Computed values

the reaction CH2C(O)CHC(CH2)O* → CH2C(O)CHC(CH)O* + H* on Rh(111) precovered with 6.0 O per nm² (1.01 nm² cell) was studied in rev-vdW-DF2, where its TS C···H distance (bond cleavage) equals 1.67 Å, its transition-state imaginary-mode wavenumber with immobile slab atoms, sign dropped equals 677 1/cm, its net adsorbate charge at the transition state from Bader analysis equals -0.46 e and its zero-point energy correction to the forward activation energy equals -0.15 eV.
CH2NHC* dissociation to CHNHC* + H* at the (111) surface of iridium was studied in rev-vdW-DF2, where its TS C···H distance (bond cleavage) equals 1.52 Å, its transition-state imaginary-mode wavenumber with immobile slab atoms, sign dropped equals 869 1/cm, its net adsorbate charge at the transition state from Bader analysis equals -0.28 e and its zero-point energy correction to the forward activation energy equals -0.18 eV.
Within rev-vdW-DF2, CH3N(CH3)CH2CHN(CH3)CH3* dissociation to CH3N(CH3)CHCHN(CH3)CH3* + H* at the (0001) surface of cobalt is found to have a TS C···H distance (bond cleavage) of 1.45 Å, a transition-state imaginary-mode wavenumber with immobile slab atoms, sign dropped of 871 1/cm, a net adsorbate charge at the transition state from Bader analysis of -0.34 e and a zero-point energy correction to the forward activation energy of -0.16 eV.
Within rev-vdW-DF2, the NiSi(010) surface step CHCHCHCHC(ad) → CCHCHCHC(ad) + H(ad) (Ni/Si-terminated, cell edges b < a < c) is found to have a TS C···H distance (bond cleavage) of 1.80 Å, a transition-state imaginary-mode wavenumber with immobile slab atoms, sign dropped of 895 1/cm, a net adsorbate charge at the transition state from Bader analysis of -2.79 e and a zero-point energy correction to the forward activation energy of -0.18 eV.
Within rev-vdW-DF2, the reaction Ru(C2H5)Cp(CO)2* + O* → Ru(C2H4)Cp(CO)2* + OH* on Ru(0001) precovered with 7.5 O per nm² (A = 1.59 nm²) is found to have a TS C···H distance (bond cleavage) of 1.38 Å, a TS H···O distance (bond formation) of 1.27 Å, a transition-state imaginary-mode wavenumber with immobile slab atoms, sign dropped of 1527 1/cm, a net adsorbate charge at the transition state from Bader analysis of -0.75 e and a zero-point energy correction to the forward activation energy of -0.17 eV.
the reaction CH2CHC(O)CHCHCCH* + O* → CHCHC(O)CHCHCCH* + OH* on the Mo(110) surface was studied in rev-vdW-DF2, where its TS C···H distance (bond cleavage) equals 1.57 Å, its TS H···O distance (bond formation) equals 1.20 Å, its transition-state imaginary-mode wavenumber with immobile slab atoms, sign dropped equals 1355 1/cm, its net adsorbate charge at the transition state from Bader analysis equals -3.38 e and its zero-point energy correction to the forward activation energy equals -0.12 eV.
Within rev-vdW-DF2, CH3CH2CH2C* → CH3CH2CHC* + H* on Al/Sc-terminated Al3Sc(111) is found to have a TS C···H distance (bond cleavage) of 1.62 Å, a transition-state imaginary-mode wavenumber with immobile slab atoms, sign dropped of 984 1/cm, a net adsorbate charge at the transition state from Bader analysis of -1.99 e and a zero-point energy correction to the forward activation energy of -0.16 eV.
Within rev-vdW-DF2, the reaction CH2C(N)CHO* + O* → CH2C(N)CO* + OH* on the Cu(111) surface is found to have a TS C···H distance (bond cleavage) of 1.43 Å, a TS H···O distance (bond formation) of 1.17 Å, a transition-state imaginary-mode wavenumber with immobile slab atoms, sign dropped of 1080 1/cm, a net adsorbate charge at the transition state from Bader analysis of -1.49 e and a zero-point energy correction to the forward activation energy of -0.25 eV.
CHCCCHCHC* → CCHCHCCC* + H* on Al/Ir-terminated IrAl(110) was studied in rev-vdW-DF2, where its TS C···H distance (bond cleavage) equals 1.45 Å, its transition-state imaginary-mode wavenumber with immobile slab atoms, sign dropped equals 987 1/cm, its net adsorbate charge at the transition state from Bader analysis equals -1.93 e and its zero-point energy correction to the forward activation energy equals -0.13 eV.
the reaction CH3CH2CH2CH3* → CH3CH2CH2CH2* + H* on Al-terminated γ-TiAl(110) was studied in rev-vdW-DF2, where its TS C···H distance (bond cleavage) equals 1.56 Å, its transition-state imaginary-mode wavenumber with immobile slab atoms, sign dropped equals 1340 1/cm, its net adsorbate charge at the transition state from Bader analysis equals -0.76 e and its zero-point energy correction to the forward activation energy equals -0.18 eV.
the reaction CH3CHC* → CH2CHC* + H* on Si-terminated hexagonal MoSi2(10-11) was studied in rev-vdW-DF2 (remark: the surface itself rearranges), where its TS C···H distance (bond cleavage) equals 1.53 Å, its transition-state imaginary-mode wavenumber with immobile slab atoms, sign dropped equals 910 1/cm, its net adsorbate charge at the transition state from Bader analysis equals -1.83 e and its zero-point energy correction to the forward activation energy equals -0.18 eV.
Within rev-vdW-DF2, W(C2H5)Cl4* dissociation to W(C2H4)Cl4* + H* at the (110) surface of tungsten is found to have a TS C···H distance (bond cleavage) of 1.51 Å, a transition-state imaginary-mode wavenumber with immobile slab atoms, sign dropped of 1053 1/cm, a net adsorbate charge at the transition state from Bader analysis of -1.79 e and a zero-point energy correction to the forward activation energy of -0.23 eV.